First-principles data

We ran HSE06 on KLiLa₅MoTc₄O₁₈ [P2₁] and found that its net magnetization is 0.0 μ_B/atom.

We ran r2SCAN on Sc2MoO6 [P321] and found that its net magnetization is 0.0 μ_B/atom.

When ScTiSbO₆ [P321] is calculated with r2SCAN+rVV10, the net magnetization is 0.0 μ_B/atom.

We ran r2SCAN on MnZr₂Se₄ [C2/m] and found that its net magnetization is 0.0 μ_B/atom.